Compound  Symmetry  Case  Theory  Result
RbLi2BiCl6  R-3  Si substituting for Bi, 1 in 4  DFT-HSE06  substitution energy 1.49 eV
Ga<sub>5</sub>N<sub>2</sub>P<sub>2</sub>As  Imm2  (100) surface plane, 7.3 Å film  DFT-HSE06  ionization potential (IP) 5.01 eV
CoAuIn3  P3m1  (11-20) surface, 9.0 Å film  r²SCAN+rVV10  E<sub>vac</sub> − E<sub>F</sub> 4.49 eV
Y<sub>3</sub>Si<sub>2</sub>  P4/mbm  -  HISS  mean density of states in a window of roughly ±0.4 eV centred on E<sub>F</sub> 0.610 states/eV per atom